* monoclinic zirconia, V_O–Ta_Zr pair, charge 0, spin 1/2, on the O site with 4 Zr at a mean 2.21 Å, about C1 symmetry, nucleus: Zr with 6 O at 2.04 to 2.31 Å, 3.32 Å from the atom with the most spin: DD-PBE0 on HSE06 geometries net spin on the atom (in its Voronoi cell) 0.027 electrons
* 4H-SiC [P63mc], Cl on C's site next to interstitial F, 4H polytype, charge -1, spin 1/2, on the hexagonal site of C, about C1 symmetry, nucleus: Si with 4 C at 1.88 to 1.90 Å and 1 Si at 2.64 Å, 2.64 Å from the atom with the most spin: HSE06 net spin on the atom (in its Voronoi cell) 0.056 electrons, net p spin on the atom (in its PAW sphere) 0.002 electrons, net d spin on the atom (in its PAW sphere) 0.015 electrons
* C-type yttrium oxide, Zn_Y center, charge 0, spin 1/2, on the Y site with 6 O at a mean 2.28 Å, about C1 symmetry, nucleus: Y with 6 O at 2.22 to 2.33 Å, 2.33 Å from the atom with the most spin: DD-PBE0 on HSE06 geometries (remark: a lower, rearranged state exists) net spin on the atom (in its Voronoi cell) -0.007 electrons
* monoclinic hafnium oxide, Y_Hf–Ti_Hf pair, charge 0, spin 1/2, about C1 symmetry, nucleus: Y with 7 O at 2.15 to 2.46 Å, part of the defect, 4.54 Å from the atom with the most spin: HSE06 (remark: a lower, rearranged state exists) net spin on the atom (in its Voronoi cell) 0.005 electrons, net s spin on the atom (in its PAW sphere) 0.001 electrons, net p spin on the atom (in its PAW sphere) 0.006 electrons, net d spin on the atom (in its PAW sphere) 0.003 electrons, net f spin on the atom (in its PAW sphere) 0.001 electrons
* Si2N2O [Cmc21], Cr on Si's site, charge -1, spin 3/2, about C1 symmetry, nucleus: Si with 1 O at 1.62 Å and 3 N at 1.66 to 1.74 Å, 3.02 Å from the atom with the most spin: r2SCAN on HSE06 geometries net spin on the atom (in its Voronoi cell) 0.013 electrons
* AlN (aluminum nitride), Au_Al center, charge +1, spin 3/2, about C3v symmetry, nucleus: Al with 4 N at 1.87 to 1.89 Å, 3.17 Å from the atom with the most spin, mean of 6 alike: DD-PBE0 on HSE06 geometries net spin on the atom (in its Voronoi cell) 0.006 electrons
* ZrSiO4 (zirconium silicate) [I41/amd], Y_Zr center, charge 0, spin 1/2, about C1 symmetry, nucleus: Si with 4 O at 1.61 to 1.66 Å, 2.93 Å from the atom with the most spin: DD-PBE0 on HSE06 geometries (remark: the defect's images may have set the spin's place) net spin on the atom (in its Voronoi cell) -0.004 electrons
* hexagonal lanthanum oxide [P-3m1], Zr_La–Al_La pair, charge 0, spin 1/2, about Cs symmetry, nucleus: La with 7 O at 2.40 to 2.65 Å, 4.01 Å from the atom with the most spin, mean of 2 alike: HSE06 (remark: this charge is never the stable one) net spin on the atom (in its Voronoi cell) 0.004 electrons, net d spin on the atom (in its PAW sphere) 0.002 electrons, net f spin on the atom (in its PAW sphere) 0.001 electrons
* α-alumina, Mg_Al–La_Al pair, charge 0, spin 1/2, about C1 symmetry, nucleus: La with 10 O at 2.14 to 3.01 Å, part of the defect, 4.1 Å from the atom with the most spin: r2SCAN on HSE06 geometries net spin on the atom (in its Voronoi cell) 0.039 electrons
* zinc-blende GaP [F-43m], Zn on Ga's site next to interstitial H, charge -1, spin 1/2, about Cs symmetry, nucleus: P with 4 Ga at 2.36 to 2.38 Å, 2.38 Å from the atom with the most spin, mean of 2 alike: HSE06 (remark: this charge is never the stable one) net spin on the atom (in its Voronoi cell) 0.036 electrons, net s spin on the atom (in its PAW sphere) 0.004 electrons, net p spin on the atom (in its PAW sphere) 0.013 electrons, net d spin on the atom (in its PAW sphere) 0.002 electrons
* anatase titanium dioxide, Ni_Ti center, charge +1, spin 1/2, about Cs symmetry, nucleus: Ti with 6 O at 1.93 to 1.98 Å, 5.55 Å from the atom with the most spin: PBEsol on HSE06 geometries (remark: a lower, rearranged state exists) net spin on the atom (in its Voronoi cell) -0.003 electrons
* alpha-quartz SiO2 [P3221], Be on Si's site, charge -1, spin 1/2, about C1 symmetry, nucleus: Si with 4 O at 1.61 Å, 4.25 Å from the atom with the most spin: r2SCAN on HSE06 geometries net spin on the atom (in its Voronoi cell) 0.001 electrons
* Si (silicon), Mn_i–Au_Si pair, charge -1, spin 5/2, about C3v symmetry, nucleus: Si with 4 Si at 2.32 to 2.44 Å and 1 Mn at 2.50 Å, 2.5 Å from the atom with the most spin, mean of 3 alike: PBEsol on HSE06 geometries (remark: not a gapped ground state in this method; sensitive to the k-mesh) net spin on the atom (in its Voronoi cell) 0.112 electrons
* zinc-blende SiGe, F_i–B_Si pair, an ordered alloy, charge -1, spin 1/2, about C3v symmetry, nucleus: Si with 4 Ge at 2.36 to 2.40 Å, 2.36 Å from the atom with the most spin, mean of 3 alike: HSE06 (remark: this charge is never the stable one; probably depends on the cell's size) net spin on the atom (in its Voronoi cell) 0.042 electrons, net s spin on the atom (in its PAW sphere) 0.008 electrons, net p spin on the atom (in its PAW sphere) 0.005 electrons, net d spin on the atom (in its PAW sphere) 0.003 electrons
* tetragonal germanium dioxide, Si_Ge–As_Ge pair, charge 0, spin 1/2, about C2v symmetry, nucleus: Si with 6 O at 1.78 to 1.86 Å, part of the defect, 2.86 Å from the atom with the most spin: HSE06 (remark: this charge is never the stable one) net spin on the atom (in its Voronoi cell) 0.005 electrons, net s spin on the atom (in its PAW sphere) 0.002 electrons, net p spin on the atom (in its PAW sphere) -0.001 electrons, net d spin on the atom (in its PAW sphere) 0.003 electrons
* Ge (germanium), V_Ge–N_Ge pair, at the measured lattice, charge -2, spin 1/2, about Cs symmetry, nucleus: Ge with 4 Ge at 2.45 to 2.47 Å, 4.32 Å from the atom with the most spin, mean of 2 alike: DD-PBE0 on HSE06 geometries (remark: probably depends on the cell's size; sensitive to the k-mesh) net spin on the atom (in its Voronoi cell) 0.016 electrons